Relaxed structures from a DFT study of O on As's site at the B core of the 90° Shockley partial in BAs (F-43m)

They can include metastable forms and reference structures, such as a clean host or a free molecule. Learned potentials proposed many of the starting structures, and made any amorphous part.

The defect in the dipole's cell (As287B288O, charge +1), relaxed in r2SCAN:
576
Lattice="16.5858 -16.6472 0.0114 18.557 16.6472 -0.0169 0 0 13.5337" pbc="T T T"
As 17.326 -14.202 0.023
B 19.237 -13.491 0.023
As 13.287 -11.442 0.018
As 19.152 -11.421 0.017
B 15.239 -10.737 0.019
B 21.069 -10.702 0.013
As 9.285 -8.689 0.025
As 15.205 -8.655 0.014
As 21.041 -8.65 0.01
B 17.163 -7.965 0.014
As 17.183 -5.889 0.013
As 22.987 -5.918 0.004
B 24.932 -5.261 0.02
B 13.269 -5.171 0.004
B 19.147 -5.203 0.01
As 24.964 -3.211 0.031
As 30.634 -3.225 -0.001
As 13.364 -3.084 0.019
As 19.23 -3.129 0.01
B 3.196 -2.425 0.025
B 15.374 -2.41 0.012
B 21.201 -2.45 0.001
As 15.585 -0.336 0.025
B 0.981 0.357 0.031
B 17.567 0.354 0.005
As 17.796 2.426 0.01
As 29.996 2.375 0.018
As 6.488 2.481 -0.002
As 12.067 2.56 0.023
B 25.823 3.01 0.037
B 19.785 3.118 0.007
B 31.936 3.128 0.012
B 14.004 3.181 0.009
As 25.847 5.127 0.019
As 14.076 5.231 0.009
As 19.887 5.192 0.007
B 27.839 5.835 0.006
B 16.019 5.904 0.006
B 21.869 5.873 0.01
As 10.248 7.977 -0.006
As 16.048 7.964 0.007
As 21.898 7.958 0.007
B 12.187 8.637 0.015
B 17.988 8.66 0.004
B 23.867 8.652 0.012
As 12.179 10.676 0.033
As 17.969 10.731 0.003
As 23.848 10.75 0.002
B 14.099 11.373 -0.002
B 19.905 11.434 0.004
As 19.822 13.511 0.004
B 15.93 14.179 -0.001
B 26.904 -2.584 0.109
As 2.985 -0.332 0.059
B 6.729 0.378 0.055
B 11.607 0.576 0.297
As 27.21 -0.59 0.412
B 9.95 0.565 0.988
As 29.486 -0.557 1.546
As 9.327 2.539 1.524
B 10.275 -5.12 1.642
As 10.295 -3.005 1.577
B 7.363 5.962 1.642
As 14.408 -14.214 1.711
B 16.334 -13.5 1.715
As 16.238 -11.428 1.709
As 22.041 -11.402 1.692
B 12.256 -10.782 1.707
B 18.173 -10.73 1.708
As 12.237 -8.67 1.699
As 18.138 -8.659 1.704
As 23.931 -8.653 1.678
B 8.284 -7.959 1.707
B 14.213 -7.967 1.706
B 20.08 -7.963 1.702
B 25.873 -8.005 1.696
As 25.871 -5.977 1.706
As 14.231 -5.873 1.706
As 20.097 -5.9 1.701
As 8.283 -5.828 1.688
B 16.216 -5.192 1.705
B 22.046 -5.221 1.697
As 22.114 -3.154 1.698
As 4.239 -3.101 1.708
As 16.304 -3.112 1.71
B 29.696 -2.583 1.699
B 24.064 -2.493 1.715
B 6.194 -2.366 1.673
B 18.292 -2.426 1.701
B 12.387 -2.348 1.679
As 18.487 -0.352 1.692
As 24.238 -0.41 1.683
B 20.488 0.342 1.667
B 33.228 0.347 1.685
B 14.699 0.369 1.724
As 14.902 2.444 1.703
As 20.745 2.411 1.69
As 3.639 2.454 1.706
B 28.87 2.98 1.705
B 16.865 3.128 1.701
B 22.78 3.074 1.693
B 5.518 3.188 1.687
B 11.177 3.308 1.683
As 28.828 5.117 1.698
As 16.964 5.199 1.698
As 22.856 5.166 1.697
As 11.202 5.311 1.692
B 24.857 5.833 1.717
B 13.14 5.936 1.698
B 18.925 5.892 1.698
As 13.156 7.972 1.706
As 18.961 7.967 1.697
As 24.873 7.955 1.703
B 15.086 8.657 1.698
B 20.919 8.663 1.697
As 15.069 10.711 1.698
As 20.904 10.746 1.695
B 16.989 11.419 1.695
B 22.857 11.46 1.696
As 16.913 13.487 1.69
B 18.823 14.2 1.695
As 18.615 16.292 1.699
B 27.801 -5.321 1.755
As 27.795 -3.294 1.8
As 12.732 -0.279 1.766
B 3.96 0.375 1.765
As 26.738 2.311 1.777
As 6.028 -0.272 1.855
B 26.193 0.282 1.939
As 9.845 -0.238 3.027
B 8.347 3.271 3.248
B 9.397 -2.298 3.283
As 32.276 -0.384 3.344
B 23.305 0.304 3.344
B 30.234 0.309 3.317
As 8.329 5.295 3.312
As 17.333 -14.204 3.405
B 19.243 -13.492 3.408
As 13.282 -11.448 3.396
As 19.153 -11.427 3.399
B 15.237 -10.742 3.398
B 21.073 -10.725 3.392
As 9.277 -8.678 3.396
As 15.204 -8.66 3.395
As 21.039 -8.668 3.39
B 11.248 -7.95 3.384
B 17.162 -7.968 3.394
B 22.969 -7.985 3.376
As 17.183 -5.893 3.393
As 22.972 -5.946 3.386
As 11.255 -5.831 3.365
B 24.913 -5.319 3.391
B 13.251 -5.156 3.396
B 19.145 -5.203 3.391
B 7.302 -5.103 3.395
As 24.927 -3.301 3.397
As 30.636 -3.209 3.409
As 13.31 -3.06 3.405
As 19.229 -3.132 3.389
As 7.293 -2.971 3.39
B 3.204 -2.432 3.406
B 15.345 -2.404 3.402
B 21.19 -2.446 3.386
As 21.354 -0.371 3.371
As 2.973 -0.34 3.417
As 15.56 -0.331 3.437
B 0.994 0.356 3.393
B 11.79 0.399 3.439
B 17.57 0.354 3.407
As 17.801 2.426 3.391
As 23.715 2.363 3.414
As 29.966 2.383 3.377
As 6.467 2.548 3.395
As 12.026 2.485 3.37
B 13.976 3.144 3.39
B 19.792 3.116 3.385
B 31.925 3.118 3.378
As 25.841 5.127 3.434
As 14.062 5.21 3.388
As 19.893 5.195 3.386
B 27.836 5.839 3.395
B 16.011 5.892 3.388
B 21.877 5.879 3.387
B 10.248 5.968 3.376
As 10.249 7.992 3.388
As 16.044 7.956 3.388
As 21.91 7.972 3.386
B 12.191 8.637 3.401
B 17.986 8.656 3.388
B 23.885 8.676 3.39
As 12.185 10.669 3.422
As 17.969 10.727 3.385
As 23.881 10.789 3.385
B 14.098 11.383 3.397
B 19.905 11.429 3.386
As 19.83 13.504 3.383
B 15.933 14.18 3.379
B 26.822 -2.596 3.507
B 25.812 3.007 3.477
B 6.922 0.551 3.7
As 26.512 -0.594 3.811
B 8.568 0.553 4.406
As 24.225 -0.567 4.928
As 9.188 2.519 4.927
As 10.287 -3.006 5.037
B 33.218 0.346 5.048
B 7.37 5.952 5.03
As 14.393 -14.217 5.089
B 16.326 -13.507 5.095
As 16.233 -11.433 5.091
As 22.038 -11.394 5.093
B 12.28 -10.749 5.087
B 18.17 -10.735 5.09
As 12.253 -8.654 5.076
As 18.134 -8.665 5.086
As 23.935 -8.655 5.065
B 8.283 -7.964 5.09
B 14.221 -7.958 5.085
B 20.075 -7.974 5.082
B 25.871 -7.988 5.087
As 25.871 -5.958 5.096
As 14.239 -5.871 5.081
As 20.088 -5.914 5.082
As 8.285 -5.838 5.087
B 27.805 -5.307 5.123
B 16.222 -5.191 5.084
B 22.032 -5.244 5.076
B 10.271 -5.123 5.065
As 22.083 -3.195 5.077
As 4.222 -3.12 5.104
As 16.313 -3.115 5.081
B 24.022 -2.58 5.074
B 29.655 -2.507 5.087
B 18.3 -2.424 5.081
B 12.339 -2.342 5.119
As 18.5 -0.351 5.089
As 29.476 -0.413 5.055
B 20.478 0.347 5.07
B 3.842 0.37 5.127
B 14.586 0.375 5.141
As 14.889 2.444 5.088
As 20.733 2.418 5.082
As 3.636 2.459 5.092
B 16.862 3.124 5.081
B 22.75 3.097 5.083
B 28.952 3.084 5.095
B 5.523 3.206 5.095
B 11.127 3.179 5.057
As 11.174 5.238 5.062
As 16.963 5.198 5.08
As 22.846 5.18 5.083
As 28.879 5.172 5.08
B 13.119 5.902 5.08
B 18.926 5.888 5.078
B 24.843 5.856 5.1
As 13.144 7.951 5.088
As 18.961 7.964 5.078
As 24.868 7.965 5.085
B 15.082 8.639 5.079
B 20.919 8.657 5.078
As 15.07 10.693 5.078
As 20.901 10.739 5.077
B 16.988 11.417 5.076
B 22.851 11.446 5.078
As 16.919 13.49 5.071
B 18.833 14.201 5.074
As 18.629 16.293 5.062
As 27.793 -3.276 5.159
B 6.156 -2.372 5.15
As 5.795 -0.292 5.188
As 12.506 -0.254 5.235
As 26.986 2.346 5.164
B 27.527 0.305 5.326
As 8.673 -0.27 6.416
As 11.275 -5.859 6.745
B 9.122 -2.323 6.664
As 21.432 -0.38 6.728
As 32.351 -0.376 6.748
B 23.484 0.303 6.7
B 30.41 0.304 6.715
As 23.753 2.37 6.744
B 8.344 3.254 6.66
As 8.32 5.282 6.716
As 17.327 -14.203 6.791
B 19.239 -13.493 6.792
As 13.287 -11.442 6.781
As 19.152 -11.422 6.783
B 15.239 -10.737 6.784
B 21.07 -10.704 6.777
As 9.285 -8.691 6.772
As 15.205 -8.655 6.778
As 21.041 -8.651 6.774
B 11.257 -7.967 6.768
B 17.163 -7.965 6.778
B 22.977 -7.966 6.759
As 17.183 -5.889 6.777
As 22.987 -5.918 6.77
B 24.932 -5.261 6.786
B 7.247 -5.165 6.784
B 13.269 -5.172 6.776
B 19.147 -5.203 6.774
As 24.964 -3.211 6.796
As 30.635 -3.225 6.76
As 13.363 -3.084 6.763
As 19.23 -3.129 6.774
B 21.2 -2.45 6.766
B 3.204 -2.424 6.803
B 15.375 -2.409 6.772
As 2.985 -0.333 6.84
As 15.587 -0.335 6.784
B 0.981 0.356 6.802
B 17.569 0.355 6.768
As 17.797 2.426 6.774
As 29.997 2.375 6.782
As 6.49 2.479 6.783
As 12.072 2.564 6.785
B 25.823 3.01 6.801
B 19.785 3.118 6.772
B 31.936 3.128 6.776
B 14.008 3.184 6.773
As 25.847 5.127 6.78
As 14.078 5.233 6.774
As 19.887 5.193 6.772
B 27.839 5.835 6.769
B 10.247 5.948 6.75
B 16.021 5.906 6.771
B 21.87 5.873 6.775
As 10.249 7.978 6.759
As 16.049 7.965 6.772
As 21.899 7.959 6.773
B 12.188 8.638 6.781
B 17.989 8.661 6.769
B 23.868 8.654 6.776
As 12.179 10.676 6.798
As 17.97 10.732 6.769
As 23.851 10.752 6.773
B 14.099 11.373 6.762
B 19.907 11.435 6.768
As 19.827 13.512 6.773
B 15.931 14.179 6.757
As 7.19 -3.079 6.926
B 26.904 -2.584 6.875
B 6.735 0.374 6.867
B 11.624 0.58 7.048
As 27.211 -0.59 7.177
B 9.976 0.575 7.74
As 10.345 -3.018 8.309
As 29.487 -0.557 8.311
As 9.334 2.55 8.289
As 23.931 -8.65 8.445
As 8.304 -5.868 8.434
B 10.3 -5.136 8.43
As 24.238 -0.41 8.449
B 20.488 0.34 8.433
B 11.186 3.316 8.446
B 7.362 5.967 8.409
As 14.405 -14.213 8.477
B 16.331 -13.498 8.48
As 16.236 -11.427 8.474
As 22.039 -11.395 8.46
B 12.258 -10.786 8.473
B 18.172 -10.728 8.472
As 12.241 -8.676 8.463
As 18.138 -8.658 8.469
B 8.291 -8.017 8.476
B 14.216 -7.969 8.472
B 20.08 -7.963 8.467
B 25.874 -8.003 8.462
As 25.872 -5.976 8.472
As 14.239 -5.875 8.47
As 20.097 -5.899 8.466
B 27.802 -5.321 8.521
B 16.221 -5.193 8.47
B 22.046 -5.22 8.463
As 22.114 -3.154 8.464
As 4.187 -3.1 8.52
As 16.308 -3.113 8.472
B 29.697 -2.582 8.463
B 24.065 -2.493 8.481
B 18.295 -2.426 8.465
B 12.459 -2.329 8.452
As 18.488 -0.353 8.456
As 12.76 -0.257 8.523
B 33.223 0.349 8.45
B 3.949 0.391 8.549
B 14.722 0.378 8.489
As 26.738 2.311 8.542
As 20.744 2.409 8.456
As 3.633 2.464 8.481
As 14.911 2.452 8.467
B 28.871 2.977 8.47
B 16.871 3.131 8.467
B 22.779 3.07 8.458
B 5.516 3.198 8.46
As 28.83 5.113 8.459
As 16.965 5.201 8.464
As 22.853 5.159 8.462
As 11.205 5.317 8.457
B 24.855 5.818 8.481
B 13.144 5.94 8.464
B 18.925 5.89 8.463
As 24.867 7.936 8.464
As 13.157 7.975 8.471
As 18.957 7.965 8.463
B 15.087 8.658 8.464
B 20.914 8.658 8.462
As 15.067 10.712 8.464
As 20.893 10.741 8.464
B 16.985 11.419 8.459
B 22.843 11.458 8.456
As 16.902 13.487 8.45
B 18.804 14.201 8.455
As 18.605 16.293 8.465
As 27.796 -3.294 8.565
As 6.013 -0.242 8.677
B 26.193 0.281 8.705
B 6.113 -2.335 8.91
As 9.928 -0.166 9.777
B 9.98 -2.148 10.036
B 8.356 3.287 10.015
B 22.969 -7.982 10.143
As 11.277 -5.844 10.133
As 21.353 -0.372 10.138
As 32.272 -0.383 10.111
B 23.304 0.302 10.111
B 30.232 0.309 10.084
As 29.965 2.382 10.144
As 12.052 2.522 10.138
B 31.924 3.117 10.145
As 8.334 5.306 10.08
B 10.252 5.975 10.143
B 15.929 14.181 10.145
As 17.326 -14.199 10.172
B 19.233 -13.48 10.175
As 13.282 -11.45 10.164
As 19.148 -11.419 10.165
B 15.237 -10.743 10.164
B 21.07 -10.719 10.159
As 9.288 -8.704 10.164
As 15.206 -8.661 10.162
As 21.038 -8.664 10.157
B 11.257 -7.963 10.152
B 17.164 -7.968 10.161
As 17.185 -5.893 10.16
As 22.973 -5.944 10.153
B 7.281 -5.581 10.157
B 24.913 -5.318 10.158
B 13.27 -5.159 10.163
B 19.146 -5.203 10.158
As 24.928 -3.3 10.164
As 30.634 -3.209 10.175
As 13.347 -3.061 10.177
As 19.229 -3.132 10.156
O 6.591 -2.705 10.218
B 3.116 -2.44 10.176
B 15.367 -2.403 10.171
B 21.19 -2.447 10.152
As 2.944 -0.337 10.185
As 15.569 -0.329 10.205
B 0.978 0.362 10.159
B 17.576 0.355 10.175
B 11.863 0.46 10.207
As 17.802 2.426 10.159
As 23.714 2.36 10.181
As 6.473 2.578 10.166
B 25.812 3.002 10.244
B 19.792 3.113 10.152
B 13.997 3.162 10.158
As 25.841 5.12 10.201
As 14.07 5.221 10.155
As 19.888 5.19 10.153
B 27.842 5.821 10.162
B 16.016 5.896 10.155
B 21.873 5.864 10.154
As 10.251 7.997 10.154
As 16.044 7.957 10.154
As 21.892 7.952 10.153
B 12.193 8.64 10.168
B 23.872 8.621 10.157
B 17.983 8.654 10.155
As 12.186 10.671 10.188
As 17.959 10.723 10.152
As 23.829 10.75 10.152
B 14.097 11.384 10.163
B 19.89 11.427 10.152
As 19.775 13.501 10.151
B 26.824 -2.596 10.274
B 6.932 0.591 10.453
As 26.513 -0.593 10.578
B 8.578 0.548 11.172
B 6.071 -2.366 11.531
As 24.226 -0.567 11.696
As 9.198 2.524 11.688
As 12.256 -8.659 11.847
As 23.936 -8.652 11.832
B 20.074 -7.972 11.85
B 22.032 -5.243 11.844
B 10.293 -5.13 11.811
As 22.083 -3.194 11.845
As 4.156 -3.123 11.84
As 10.334 -3.006 11.824
B 24.022 -2.58 11.841
As 29.477 -0.413 11.824
B 20.478 0.346 11.839
B 33.212 0.347 11.816
B 16.865 3.125 11.85
B 11.135 3.187 11.827
As 11.176 5.244 11.831
As 16.962 5.198 11.848
B 13.122 5.904 11.848
B 18.925 5.885 11.847
B 7.37 5.955 11.797
As 18.955 7.959 11.846
B 15.081 8.639 11.847
B 20.911 8.648 11.847
As 15.067 10.693 11.846
As 20.886 10.73 11.841
B 16.983 11.417 11.844
As 16.905 13.489 11.844
B 18.81 14.202 11.847
As 18.618 16.294 11.83
As 14.39 -14.216 11.858
B 16.322 -13.504 11.863
As 16.231 -11.431 11.859
As 22.035 -11.384 11.86
B 12.282 -10.753 11.856
B 18.168 -10.732 11.858
As 18.133 -8.663 11.855
B 8.289 -8.019 11.857
B 14.225 -7.96 11.852
B 25.872 -7.986 11.855
As 25.871 -5.957 11.864
As 8.304 -5.87 11.872
As 14.246 -5.873 11.851
As 20.088 -5.913 11.85
B 27.806 -5.306 11.891
B 16.227 -5.192 11.852
As 27.794 -3.275 11.928
As 16.319 -3.116 11.856
B 29.656 -2.507 11.856
B 18.303 -2.425 11.851
B 12.398 -2.33 11.89
As 18.5 -0.351 11.859
As 5.776 -0.276 11.9
B 3.831 0.39 11.877
B 14.599 0.381 11.911
As 26.985 2.345 11.933
As 14.894 2.448 11.859
As 20.732 2.416 11.85
As 3.628 2.472 11.852
B 22.749 3.092 11.851
B 28.953 3.081 11.864
B 5.516 3.222 11.858
As 22.843 5.173 11.852
As 28.881 5.167 11.852
B 24.842 5.842 11.87
As 24.863 7.947 11.858
As 13.144 7.952 11.856
B 22.831 11.441 11.854
As 12.521 -0.241 12.009
B 27.527 0.304 12.094
As 8.672 -0.264 13.166
As 7.175 -3.077 13.382
B 9.12 -2.318 13.402
B 8.345 3.249 13.423
B 11.257 -7.965 13.532
B 22.977 -7.966 13.527
As 11.274 -5.855 13.516
B 7.241 -5.163 13.527
As 21.432 -0.38 13.496
As 32.351 -0.376 13.518
B 23.484 0.303 13.468
B 30.409 0.304 13.486
As 23.753 2.37 13.513
As 8.321 5.279 13.481
B 10.247 5.947 13.519
